Calculated properties

| formula | case | method | remark | on-site force constant of Ce (softest direction) [eV/Å²] | on-site force constant of Ce (intermediate direction) [eV/Å²] | on-site force constant of Ce (stiffest direction) [eV/Å²] |
|---|---|---|---|---|---|---|
| aluminum nitride | Ce dopant on an Al site, neutral, 1 unpaired electron | DFT (PBEsol) | sensitive to a small gap between the defect's levels | 20.1 | 21.0 | 21.0 |